DFT-r2SCAN run on Ba2Mg12Si7 (P-3, no. 147) finished: bulk over shear modulus = 1.23, longitudinal sound speed = 6.36 km/s, transverse sound speed = 3.97 km/s, mean sound speed = 4.37 km/s, Debye temperature = 464 K, minimum lattice thermal conductivity = 1.0 W/(m K)
DFT-r2SCAN run on Nb6FeAs2 (P-62m, no. 189) (remark: metallic, and in good metals electrons carry most of the heat) finished: bulk over shear modulus = 2.26, longitudinal sound speed = 5.95 km/s, transverse sound speed = 3.14 km/s, mean sound speed = 3.51 km/s, Debye temperature = 410 K, minimum lattice thermal conductivity = 1.0 W/(m K)
r²SCAN+U+rVV10 run on FeCl2 (C2/m) finished: bulk over shear modulus = 2.87, longitudinal sound speed = 3.45 km/s, transverse sound speed = 1.68 km/s, mean sound speed = 1.89 km/s, Debye temperature = 202 K, minimum lattice thermal conductivity = 0.49 W/(m K); vs experiment: FeCl2 (R-3m): Debye temperature 290 K (calorimetric, specific heat)
r²SCAN+rVV10 run on C4HBr2NO2 (P21/c) finished: bulk over shear modulus = 2.38, longitudinal sound speed = 2.99 km/s, transverse sound speed = 1.55 km/s, mean sound speed = 1.74 km/s, Debye temperature = 210 K, minimum lattice thermal conductivity = 0.56 W/(m K)
DFT-r2SCAN run on Ca8Cr3N8 (C2/m, no. 12) (remark: metallic, and in good metals electrons carry most of the heat) finished: bulk over shear modulus = 1.78, longitudinal sound speed = 6.66 km/s, transverse sound speed = 3.78 km/s, mean sound speed = 4.20 km/s, Debye temperature = 495 K, minimum lattice thermal conductivity = 1.2 W/(m K)
DFT-r2SCAN run on Nd3ReO7 (Cmcm, no. 63) finished: bulk over shear modulus = 1.99, longitudinal sound speed = 5.54 km/s, transverse sound speed = 3.04 km/s, mean sound speed = 3.39 km/s, Debye temperature = 418 K, minimum lattice thermal conductivity = 1.1 W/(m K)
DFT-r2SCAN run on YNi2RhB (P4/mmm, no. 123) (remark: metallic, and in good metals electrons carry most of the heat) finished: bulk over shear modulus = 4.91, longitudinal sound speed = 5.20 km/s, transverse sound speed = 2.08 km/s, mean sound speed = 2.36 km/s, Debye temperature = 296 K, minimum lattice thermal conductivity = 0.92 W/(m K)
DFT-r2SCAN run on Ba3Sc2O7 (I4/mmm) (remark: metallic, and in good metals electrons carry most of the heat) finished: bulk over shear modulus = 2.34, longitudinal sound speed = 5.59 km/s, transverse sound speed = 2.92 km/s, mean sound speed = 3.26 km/s, Debye temperature = 387 K, minimum lattice thermal conductivity = 1.0 W/(m K)
DFT-r2SCAN run on Rb4Nb2Si8O23 (P-1, no. 2) finished: bulk over shear modulus = 1.26, longitudinal sound speed = 5.30 km/s, transverse sound speed = 3.30 km/s, mean sound speed = 3.63 km/s, Debye temperature = 440 K, minimum lattice thermal conductivity = 1.1 W/(m K)
DFT-r2SCAN run on HfAu4Zn (C2/m) (remark: metallic, and in good metals electrons carry most of the heat) finished: bulk over shear modulus = 3.75, longitudinal sound speed = 3.50 km/s, transverse sound speed = 1.55 km/s, mean sound speed = 1.75 km/s, Debye temperature = 201 K, minimum lattice thermal conductivity = 0.55 W/(m K)
DFT-r2SCAN run on ScTi2NiIr2Al3 (Amm2, no. 38) (remark: metallic, and in good metals electrons carry most of the heat) finished: bulk over shear modulus = 2.14, longitudinal sound speed = 5.78 km/s, transverse sound speed = 3.10 km/s, mean sound speed = 3.46 km/s, Debye temperature = 416 K, minimum lattice thermal conductivity = 1.1 W/(m K)
DFT-r2SCAN run on Th5Pb3 (P6_3/mcm, no. 193) (remark: metallic, and in good metals electrons carry most of the heat) finished: bulk over shear modulus = 2.26, longitudinal sound speed = 3.21 km/s, transverse sound speed = 1.69 km/s, mean sound speed = 1.89 km/s, Debye temperature = 177 K, minimum lattice thermal conductivity = 0.36 W/(m K)